Computed values

compound, space group, case, functional, remark, result
"Ge(100)-p(2×2) (clean, buckled dimers)", -, "Al atom (bonded to 3 C, and to 2 Ge of the surface) of intact adsorbed AlMe3, coverage 0.78 × 10¹⁴ cm⁻²", r2SCAN on r2SCAN+rVV10 geometries, "at best metastable, as a reacted form is lower", "Q_Bader of Al (ground state) 2.18 e; QTAIM charge of Al in the presence of the core hole, including the hole's charge 1.71 e; increase in the adsorbate's Bader electron population with the core hole (an overestimate of the charge transfer) 0.88"
TiN(111) with a full NH adlayer extending the nitrogen sublattice, -, "Al atom (bonded to O and 2 C, and to N of the surface) of intact adsorbed AlMe2(OiPr), coverage 1.08 × 10¹⁴ cm⁻²", r2SCAN on r2SCAN+rVV10 geometries, an idealized termination; the hole is probably overscreened in this small cell, "QTAIM charge of Al in the presence of the core hole, including the hole's charge 2.55 e; increase in the adsorbate's Bader electron population with the core hole (an overestimate of the charge transfer) 0.37"
"(11̄02) face of alpha-phase Al₂O₃, hydroxylated to 4.1 terminally bound and 4.1 bridge-bonded OH per nm²", -, "surface Al atom (bonded to 5 O, and to S of the adsorbate; 1.5 Å below the adsorbate-free surface's top heavy atom) beside reacted EtSH (split into C2H5S (on Al) and H (on O)), coverage 0.82 × 10¹⁴ cm⁻²", r2SCAN on r2SCAN+rVV10 geometries, other products may be lower, "Q_Bader of Al (ground state) 2.48 e; QTAIM charge of Al in the presence of the core hole, including the hole's charge 2.77 e"
clean Rh(111), -, "Al atom (in CH3Al; bonded to C, and to 3 Rh of the surface) of the adsorbed product of the step AlMe2* → AlMe* + Me* (earlier: AlMe3 monomer dissociates at its bond to Me), coverage 1.01 × 10¹⁴ cm⁻²", r2SCAN on r2SCAN+rVV10 geometries, the product may have lower forms, "Q_Bader of Al (ground state) 1.95 e; QTAIM charge of Al in the presence of the core hole, including the hole's charge 1.10 e; increase in the adsorbate's Bader electron population with the core hole (an overestimate of the charge transfer) 1.70"
bare AlN(10-10), -, "surface Al atom (bonded to 3 N, and to C of the adsorbate; level with the adsorbate-free surface's top heavy atom; one of 2 alike) beside adsorbed Pt(MeCp)Me3 (with a ligand detached from its metal), coverage 1.08 per nm²", r2SCAN on r2SCAN+rVV10 geometries, "partly dissociated, with a bond stretched by over 18%", "Q_Bader of Al (ground state) 2.37 e; QTAIM charge of Al in the presence of the core hole, including the hole's charge 2.55 e; full span of initial-state Al 2p3/2 XPS shifts within the set of like atoms (highest − lowest) 0.30 eV"
monoclinic HfO₂(001) sandwiched between Ti₃AlC(001) electrodes, -, Al atom (bonded to 8 Ti at 2.65 to 2.81 Å and 1 Y at 3.41 Å; bonded to the added Y; 0.3 Å into the electrode from the electrode's outer plane) at Y on Hf's site (2.9 Å into the monoclinic HfO2(001) from the electrode's outer plane) in a stack, r2SCAN meta-GGA, one small model of the interface; the stack's own moments are left out, topological (Bader) charge of Al in the ground state -1.26 e
bare Ta(110), -, "Al atom (in AlCl2; bonded to 2 Cl, and to 3 Ta of the surface) of the adsorbed product of the step AlCl3 → AlCl2* + Cl*, coverage 0.81 per nm²", r2SCAN on r2SCAN+rVV10 geometries, the product may have lower forms, "Q_Bader of Al (ground state) 1.12 e; QTAIM charge of Al in the presence of the core hole, including the hole's charge 0.57 e; increase in the adsorbate's Bader electron population with the core hole (an overestimate of the charge transfer) 1.34"
a-InGaZnO₄ (6.9 OH/nm²), -, "Al atom (in C2H5Al; bonded to C, and to 3 O of the surface) of the adsorbed product of the step O-H* + O-AlEt2* → (O)2AlEt* + C2H6 (earlier: AlEt3 monomer binds at O-H and loses Et as C2H6), coverage 0.86 × 10¹⁴ cm⁻²", r2SCAN on r2SCAN+rVV10 geometries, "one small patch, and a learned potential made the glass; the surface is metastable, as it has a lower form; the product may have lower forms", "Q_Bader of Al (ground state) 2.41 e; QTAIM charge of Al in the presence of the core hole, including the hole's charge 2.69 e; increase in the adsorbate's Bader electron population with the core hole (an overestimate of the charge transfer) 0.41"
titanium carbosilicide (Ti₃SiC₂), "P6₃/mmc, no. 194", "additional atom of aluminum, kick-out configuration on an Si site", r2SCAN meta-GGA, -, partial charge on aluminum from Bader analysis 0.12 e; local magnetic moment on Al 0 μB; defect relaxation volume 12.4 Å³; shortest Al-Si interatomic distance 2.49 angstrom; shortest Al-Ti interatomic distance 2.60 angstrom
clean Al(111), -, "surface Al atom (bonded to 7 Al, and to F of the adsorbate; 0.1 Å above the adsorbate-free surface's top heavy atom) beside reacted ClF3 (split into Cl (on Al) and 3 × F (on Al)), coverage 0.91 × 10¹⁴ cm⁻²", r2SCAN on r2SCAN+rVV10 geometries, other products may be lower, "Q_Bader of Al (ground state) 0.62 e; QTAIM charge of Al in the presence of the core hole, including the hole's charge -0.43 e"
zinc-blende AlAs, F-43m, "Te on As's site next to a vacancy of Al, charge -2, atom: Al with 3 As at 2.45 Å and 1 Te at 2.63 Å, 2.6 Å from the defect", r2SCAN meta-GGA, -, QTAIM atomic charge of Al in the ground state 1.97 e; Δq_Bader(Al) relative to the pristine bulk -0.02 e